{"formula": "ordered Mg0.2Hg0.2Zn0.6S", "sg": "R3m", "xc": "PBEsol", "lowest zone-center optical phonon frequency (negative if imaginary) [cm^-1]": 28.98}
{"formula": "NbW3", "sg": "Cmmm", "xc": "PET-MAD-S 1.6 (machine-learned potential)", "lowest zone-center optical phonon frequency (negative if imaginary) [cm^-1]": 87.03}